Simulation summary

Within r²SCAN + spin-orbit coupling, CrNi6Ir [I4/mmm] is found to have an anisotropy constant K of 2.34 MJ/m³ and an anisotropy energy E_ani of 0.19 meV per magnetic atom.

tetragonal Sc5Co2PtIn2 [P4/mbm, No. 127] was studied in r²SCAN + spin-orbit coupling, where its anisotropy constant K equals -4.17 MJ/m³ and its anisotropy energy E_ani equals -2.5 meV per magnetic atom.

Within r²SCAN + spin-orbit coupling, tetragonal Zr3Mn2Au [P4/mmm, No. 123] is found to have an anisotropy constant K of 0.55 MJ/m³, an anisotropy energy E_ani of 0.20 meV per magnetic atom and a μ₀H_K of 2.9 T.

tetragonal MnRh4CuIn2 [P4/mmm, No. 123] was studied in r²SCAN + spin-orbit coupling, where its anisotropy constant K equals 0.22 MJ/m³ and its anisotropy energy E_ani equals 0.17 meV per magnetic atom.

monoclinic La3Co4Al2 [C2/m, No. 12] was studied in r²SCAN + spin-orbit coupling, where its anisotropy constant K equals 0.41 MJ/m³, its anisotropy energy E_ani equals 0.12 meV per magnetic atom, its μ₀H_K equals 3.0 T, its κ (magnetic hardness) equals 2.11 and its BH_max limit equals 23 kJ/m³.

Within r²SCAN + spin-orbit coupling, tetragonal TaMn3Rh4 [P4/mmm, No. 123] is found to have an anisotropy constant K of 0.23 MJ/m³, an anisotropy energy E_ani of 0.056 meV per magnetic atom, a μ₀H_K of 0.41 T, a κ (magnetic hardness) of 0.38 and a BH_max limit of 329 kJ/m³.

Within r²SCAN + spin-orbit coupling, monoclinic MnGe2 [C2/m, No. 12] is found to have an anisotropy constant K of 0.097 MJ/m³ and an anisotropy energy E_ani of 0.029 meV per magnetic atom.

Mn2Ni3Ga [P-3m1] was studied in r²SCAN + spin-orbit coupling, where its anisotropy constant K equals -0.12 MJ/m³ and its anisotropy energy E_ani equals -0.010 meV per magnetic atom.

Within r²SCAN + spin-orbit coupling, tetragonal MnFeAlSi [I-4m2, No. 119] is found to have an anisotropy constant K of -0.67 MJ/m³ and an anisotropy energy E_ani of -0.10 meV per magnetic atom.

tetragonal Ti3Mn2 [P4/mmm, No. 123] was studied in r²SCAN + spin-orbit coupling, where its anisotropy constant K equals -0.041 MJ/m³ and its anisotropy energy E_ani equals -0.0092 meV per magnetic atom.

Within r²SCAN + spin-orbit coupling, CaReBr6 [R-3] is found to have an anisotropy constant K of -1.22 MJ/m³ and an anisotropy energy E_ani of -1.8 meV per magnetic atom.

Mn2GaC MAX phase [P63/mmc] was studied in r²SCAN + spin-orbit coupling, where its anisotropy constant K equals -0.51 MJ/m³ and its anisotropy energy E_ani equals -0.072 meV per magnetic atom.

Within r²SCAN + spin-orbit coupling, monoclinic Ca2CrAsO6 [P21/m, No. 11] is found to have an anisotropy constant K of 0.0092 MJ/m³ and an anisotropy energy E_ani of 0.0061 meV per magnetic atom.

rhombohedral RbOsCl6 [R-3m, No. 166] was studied in r²SCAN + spin-orbit coupling, where its anisotropy constant K equals 2.24 MJ/m³ and its anisotropy energy E_ani equals 3.0 meV per magnetic atom.

cubic VFeCoZn [F-43m, No. 216] was studied in r²SCAN + spin-orbit coupling, where its anisotropy constant K equals -0.14 MJ/m³ and its anisotropy energy E_ani equals -0.020 meV per magnetic atom.

Within r²SCAN + spin-orbit coupling, hexagonal Ti2Fe3Ge [P63/mmc, No. 194] is found to have an anisotropy constant K of -0.15 MJ/m³ and an anisotropy energy E_ani of -0.025 meV per magnetic atom.

Within r²SCAN + spin-orbit coupling, monoclinic MnNb3O6 [C2/m, No. 12] is found to have an anisotropy constant K of 0.065 MJ/m³ and an anisotropy energy E_ani of 0.048 meV per magnetic atom.

Within r²SCAN + spin-orbit coupling, ScMnP [P-62m] is found to have an anisotropy constant K of 0.013 MJ/m³, an anisotropy energy E_ani of 0.0039 meV per magnetic atom, a μ₀H_K of 0.046 T, a κ (magnetic hardness) of 0.18 and a BH_max limit of 25 kJ/m³.

Within r²SCAN + spin-orbit coupling, tetragonal NiPd6Sn [P4/mmm, No. 123] is found to have an anisotropy constant K of 0.098 MJ/m³ and an anisotropy energy E_ani of 0.074 meV per magnetic atom.

tetragonal Mn3Co4Ge [I4/mmm, No. 139] was studied in r²SCAN + spin-orbit coupling, where its anisotropy constant K equals 0.23 MJ/m³, its anisotropy energy E_ani equals 0.019 meV per magnetic atom, its μ₀H_K equals 0.35 T, its κ (magnetic hardness) equals 0.32 and its BH_max limit equals 359 kJ/m³.

FeNi15Ge4 [P4/mmm] was studied in r²SCAN + spin-orbit coupling, where its anisotropy constant K equals -0.15 MJ/m³ and its anisotropy energy E_ani equals -0.035 meV per magnetic atom.

Within r²SCAN + spin-orbit coupling, Ca2Ag2IrO6 [C2/m] is found to have an anisotropy constant K of 11.3 MJ/m³ and an anisotropy energy E_ani of 12 meV per magnetic atom.

Within r²SCAN + spin-orbit coupling, monoclinic MnCo4Zn [C2/m, No. 12] is found to have an anisotropy constant K of 0.20 MJ/m³, an anisotropy energy E_ani of 0.018 meV per magnetic atom, a μ₀H_K of 0.29 T, a κ (magnetic hardness) of 0.29 and a BH_max limit of 339 kJ/m³.

Nb3VSe6 [P6322] was studied in r²SCAN + spin-orbit coupling, where its anisotropy constant K equals 0.030 MJ/m³ and its anisotropy energy E_ani equals 0.037 meV per magnetic atom.